First-principles data

DFT (PBEsol) predicts that AlFeLa2O6 (Fm-3m) (remark: doubtful) has a ρ of 6.748 g/cc, an a-axis lattice constant of 7.660 angstrom and a mean distance between the iron site and the 6 closest atoms of 1.963 angstrom.